Simulation summary

At the r2SCAN+rVV10 level, an (110)-oriented 180° domain boundary in polar orthorhombic ZrO2, space group Pca2_1 (with the tetragonal pattern reversed and the polar layers shifted by half a cell) shows a d_mean(Zr) inside a domain of 2.160 Å, a mean bond distance around Zr atoms at the domain wall of 2.186 Å and a mean zirconium bond length at the transition state of the moving domain wall of 2.206 Å.